Simulation summary

At the r2SCAN+rVV10//rev-vdW-DF2 level, an adlayer of NH on Ir(100) (1.19 nm² cell) shows an integral formation energy per adsorbate at 13.4 nm⁻², NH₃(g)/H₂(g) references of 0.45 eV.
At the optB88-vdW//rev-vdW-DF2 level, an adlayer of dmap on Al-terminated Ni2Al3(10-11) (1.21 nm² cell, dmap: 1-dimethylamino-2-propoxide) (remark: not checked against measurements) shows a mean formation energy per adsorbate at 0.8 per nm², referenced to CH₄(g), H₂O(g), NH₃(g) and H₂(g) of 1.70 eV, a mean formation energy per adsorbate at 1.7 per nm², referenced to CH₄(g), H₂O(g), NH₃(g) and H₂(g) of 1.76 eV, a mean formation energy per adsorbate at 2.5 per nm², referenced to CH₄(g), H₂O(g), NH₃(g) and H₂(g) of 2.01 eV, a mean formation energy per adsorbate at 4.1 per nm², referenced to CH₄(g), H₂O(g), NH₃(g) and H₂(g) of 2.59 eV and a mean formation energy per adsorbate at 5.0 per nm², referenced to CH₄(g), H₂O(g), NH₃(g) and H₂(g) of 2.96 eV.
According to RPBE//rev-vdW-DF2, an adlayer of acac on Al/Cu-terminated η2-CuAl(001) (axes b < c < a) (1.48 nm² cell, acac: acetylacetonate) (remark: not checked against measurements; may be far too high, as forms that rebuild the surface were set aside) has an adlayer energy of formation normalized per adsorbate, 4.7 adsorbates per nm², reference gases CH₄, H₂O and H₂ of 6.61 eV.
At the optB88-vdW//rev-vdW-DF2 level, an adlayer of CHC on Al/Cu-terminated θ-CuAl₂(101) (1.41 nm² cell) (remark: not checked against measurements; the surface itself rearranges) shows an integral formation energy per adsorbate at 5.7 nm⁻², CH₄(g)/H₂(g) references of 3.19 eV, an integral formation energy per adsorbate at 8.5 nm⁻², CH₄(g)/H₂(g) references of 3.43 eV and an integral formation energy per adsorbate at 12.8 nm⁻², CH₄(g)/H₂(g) references of 3.69 eV.
According to r2SCAN+rVV10//rev-vdW-DF2, atomic Zr adsorbed on the Al-terminated (110) surface of D0₂₃ ZrAl₃ (1.47 nm² cell) (remark: not checked against measurements; lies above a mixture of thinner and denser layers in rev-vdW-DF2; may be too high, as it was run without spin) has a ΔEf per adsorbate at 2.7 nm^-2 vs. Zr(s), mean of 0.32 eV, a ΔEf per adsorbate at 4.1 nm^-2 vs. Zr(s), mean of 0.21 eV, a ΔEf per adsorbate at 5.4 nm^-2 vs. Zr(s), mean of 0.20 eV and a ΔEf per adsorbate at 8.2 nm^-2 vs. Zr(s), mean of 0.10 eV.
According to RPBE//rev-vdW-DF2, Al(CH₃) on Rh(100) (1.16 nm² cell) (remark: not checked against measurements; at best metastable in rev-vdW-DF2; a forced packing, past saturation) has a mean formation energy per adsorbate at 11.2 per nm², against Al(s), CH₄(g) and H₂(g) of -0.39 eV and a mean formation energy per adsorbate at 12.0 per nm², against Al(s), CH₄(g) and H₂(g) of -0.04 eV.
According to r2SCAN+rVV10//rev-vdW-DF2, an adlayer of NiCp on Al-terminated NiAl(100) (1.0 nm² cell) (remark: not checked against measurements) has a mean formation energy per adsorbate at 1.0 per nm², against Ni(s), CH₄(g) and H₂(g) of 4.10 eV, a mean formation energy per adsorbate at 2.0 per nm², against Ni(s), CH₄(g) and H₂(g) of 4.21 eV, a mean formation energy per adsorbate at 3.0 per nm², against Ni(s), CH₄(g) and H₂(g) of 4.34 eV and a mean formation energy per adsorbate at 4.0 per nm², against Ni(s), CH₄(g) and H₂(g) of 4.88 eV.